First-principles data

Ga2In2N3Sb (R3m) by PET-OMAD-S (machine-learned potential) -> B_0 94 GPa
ScAsSe3 (P21/m) by r²SCAN -> B_0 40 GPa
BiIn2CuSe2 (I-4m2) by SOGGA -> B_0 52 GPa
AuPtZn2Ba (I4mm) by GGA-PBEsol -> B_0 78 GPa
Ga2Al4P3Bi3 (P-4m2) by PET-MAD-S 1.6+D3(BJ) (machine-learned potential) -> B_0 60 GPa
BiLi2SbSe4 (P2/m) by GGA-PBEsol -> B_0 42 GPa
SnInAu (P4/nmm) by PET-OMAD-S (machine-learned potential) -> B_0 66 GPa
InZrHf (P63/mmc) by HSE -> B_0 109 GPa
Nb2MoRu9 (P-3m1) by GGA-PBEsol -> B_0 305 GPa
Lu3SeS2 (P-3m1) by PET-OMAD-S (machine-learned potential) -> B_0 84 GPa
NbMo2ZrN4 (P4/mmm) by GGA-PBEsol -> B_0 323 GPa
ZnCdRb2P2 (P-6m2) by GGA-PBEsol -> B_0 36 GPa
RuAl5 (P2/m) by PET-OMat-S (machine-learned potential) -> B_0 112 GPa
W2TiMoSi4 (Pm) by GGA-PBEsol -> B_0 219 GPa
Mg4TeS2Se (Pmm2) by optB88-vdW -> B_0 48 GPa
CuAuYSi2 (I-4m2) by HSE -> B_0 123 GPa